Calculated properties

PdSb [#194] (hexagonal wurtzite as starting point) was studied in PET-OMat-S (machine-learned potential), where its average volume per atom equals 25.2 Å³ per atom.